Formula & Symmetry & Functional & Remark & Result \\
\hline
Cu2InAlSe3S & P1 & DFT-PBEsol & without LO-TO splitting & highest phonon wavenumber at q = 0 (without LO–TO splitting) 397 cm^-1 \\
RuZr2Si2 & No. 71 & DFT-HSE06 & without LO-TO splitting & highest phonon wavenumber at q = 0 (without LO–TO splitting) 441 cm^-1 \\
InCaSCl & No. 160 & r²SCAN+rVV10 & - & V/N 27.7 Å³/atom \\
HgCs2FBr3 & No. 71 & DFT-r2SCAN & - & computed energy band gap 1.73 eV \\